DFT results

compound, symmetry, case, measured, theory, remark, result
NiCs2IClBr2, Pm, using the Cs2PtIClBr2 cell parameters, -, PBEsol+DMFT, -, largest lasting magnetic moment of any d shell in the paramagnetic regime 1.842 μ_B; max. d-shell μ_inst 1.884 μ_B
Ni8W, I4/mmm, -, -, r²SCAN, -, V/N 10.9 Å³/atom
Ta6FeBi2, P-62m, on the lattice of Ta6FeSb2, -, MACE-MPA-0 (machine-learned potential), -, stiffness matrix element C44 100.0 GPa; polycrystalline Poisson's ratio ν (Hill average) 0.371; vL (polycrystal) 4.523 km s⁻¹; vt (polycrystal) 2.047 km s⁻¹; Debye temperature from elastic constants 262.3 K
NiK2Cl5, I4mm, -, -, LDA, doubtful: the gap is so narrow that the bands may be crossed or inverted, calculated band gap 0.09 eV
Ca2CdPSb, Cmc21, +1% uniaxial strain along [100], -, PBEsol0, -, calculated band gap 1.94 eV
HfGe2, P6/mmm, -, "HfGe2 (Cmcm): band gap = 0 eV (a metal, no gap)", LDA, -, calculated band gap 0.00 eV
InSc2Al4N7, R3m, +1% biaxial strain in the (0001) plane, -, PET-MAD-S 1.6 (machine-learned potential), -, V/N 12.4 Å³/atom
HgCdMgTe3, C222_1, -, -, SG4, -, lowest optical phonon frequency at Γ (imaginary shown as negative) 17.67 cm^-1